DFT results

| formula | symmetry | system | functional | remark | result |
|---|---|---|---|---|---|
| KScCdF6 | P312, no. 149 | - | DFT-PBEsol | - | bulk modulus K 28 GPa |
| Ti4PAsBiSb | P2/m, no. 10 | - | vdW-DF3-opt1 | - | volume 18.8 Å^3/atom |
| LuTaSe4 | P2/c, no. 13 | uniaxial strain ∥ [010]: -3%, transverse dimensions constant | DFT-r2SCAN | without LO-TO splitting | maximum zone-center phonon frequency (no LO-TO splitting) 275 1/cm |
| HfSnO4 | Cmmm | at 7.5 GPa | PET-MAD-S 1.6+D3(BJ) (machine-learned potential) | without LO-TO splitting | maximum zone-center phonon frequency (no LO-TO splitting) 826 1/cm |
| PdPt2Bi2 | R-3m, no. 166 | (0001)-plane biaxial strain: -2% | DFT (LDA) | - | volume 20.2 Å^3/atom |
| TiNbCN | P-3m1, no. 164 | - | PET-MAD-S 1.6 (machine-learned potential) | - | volume 10.8 Å^3/atom |
| K2V2Br5Cl | Amm2, no. 38 | keeping the Rb2V2Br5Cl lattice | r2SCAN+rVV10 | - | maximum local spin moment 2.607 μB |
| Ir2ZnAl | P4/mmm, no. 123 | - | vdW-DF3-opt2 | without LO-TO splitting | maximum zone-center phonon frequency (no LO-TO splitting) 364 1/cm |